DFT results

With r2SCAN+rVV10, we obtain for a single Ar atom on free-standing monolayer h-BN with a four-atom hole (one N and its three neighbours) whose 6 edge atoms are each terminated by one H (at the saddle point for passage through the sheet) an average in-plane outward relaxation of the nearest N atoms away from the guest of 0.12 Å.
With r2SCAN+rVV10, we obtain for unsupported defect-free monolayer hexagonal BN carrying a single helium atom (at the saddle point for passage through the sheet) an average in-plane outward relaxation of the nearest B atoms away from the guest of 0.08 Å and an average in-plane outward relaxation of the nearest N atoms away from the guest of 0.14 Å.